Simulation summary

| Compound | Case | Method | Remark | Result |
|---|---|---|---|---|
| otherwise hydrogen-terminated Si(110) surface | reaction GeCl3* + H* → GeCl2* + HCl(g) (elimination from an adsorbed fragment; the group's Cl leaves with the other site's H, and its Ge atom bonds to that site) at two bonded surface atoms (Ge-GeCl3 and Ge-H), 1.25 nm² surface cell | RPBE//r2SCAN+rVV10 | not checked against measurements; the saddle may be that of another motion | Ea 1.52 eV; transition-state energy relative to the adsorbed products 0.08 eV; effective barrier with desorption included (largest climb from any state to a later one along the reaction path) 1.52 eV |
| (101) face of α-cristobalite (SiO₂) bearing 4.9 single silanols (≡Si–OH) per square nanometre | reaction O-H* + InMe2(dmp) → O-InMe(dmp)* + CH4 (first ligand exchange; dmp = 3-dimethylaminopropyl), 1.63 nm² surface cell | RPBE//r2SCAN+rVV10 | r2SCAN+rVV10 missed its lab check on barriers | activation energy from the adsorbed state 0.75 eV; TS energy relative to isolated reactants 0.96 eV; transition-state energy relative to the adsorbed products 1.45 eV |
| hydrogen-covered germanium (001) 2×1 surface | reaction CH3(g) + H* → CH4(g) (abstraction by a radical) at a surface Ge atom, surface cell area 2.56 nm² | HSE06-D3(BJ)//r2SCAN+rVV10 with a CCSD(T) cluster correction | r2SCAN+rVV10 missed its lab check on barriers | activation energy from the adsorbed state 0.13 eV; ETS relative to separated reactants -0.03 eV; barrier for the back reaction of the adsorbed products 1.65 eV; overall reaction barrier, maximum energy rise from any state to a subsequent state, including product desorption 0.15 eV |
| otherwise clean InP(110) | reaction CH3* + H* → CH4(g) (recombinative desorption) at two top atoms that face each other across a trough (In-CH3 and P-H), 1.47 nm² cell | rev-vdW-DF2//r2SCAN+rVV10 | r2SCAN+rVV10 missed its lab check on barriers | activation energy Ea 1.02 eV; barrier for the back reaction of the adsorbed products 1.69 eV |